Computed values

formula  system  functional  remark  quadrupole coupling C_Q of ¹⁷O [MHz]
amorphous InGaZnO4 of low density (5.24 g/cm³)  O atom (bonded to 1 In, 1 Ga and 1 Zn; 3.47 Å from the defect) at an O vacancy (charge +2; the missing O was bonded to 2 In and 2 Zn; nearest metals In at 2.0 Å, Zn at 2.2 Å, Zn at 2.3 Å, Ga at 3.4 Å and Ga at 3.8 Å)  HSE06 on r2SCAN geometries  such values missed their lab check; a learned potential made the glass; includes a lasting rearrangement of the glass  4.39